With harmonic transition-state theory on optB88-vdW//rev-vdW-DF2, we obtain for SiHBr2* dissociation to SiHBr* + Br* over the hexagonal MoSi2(10-11) surface with Si termination (remark: the same calculation in rev-vdW-DF2 missed its lab check on barriers; the surface itself rearranges; a bond is so stretched that an adsorbate may be little more than its pieces; the path may not begin at the reactant's pose) a log10 of the forward rate constant in s⁻¹ (200 °C) of 10.0, a log10 of the forward rate constant in s⁻¹ (300 °C) of 10.4 and a log10 of the forward rate constant in s⁻¹ (400 °C) of 10.7.
With HISS, we obtain for an O vacancy in the interfacial region of orthorhombic HfO2(100) on amorphous SiO2 (4.6 Å into the amorphous SiO2 from interface 2, at a site bonded to 2 Si, Fermi level at the VBM of orthorhombic HfO2, against O2 molecules) (remark: one site in one model; not converged with the cell's size; not checked against measurements) a formation energy (charge +2) of 0.11 eV.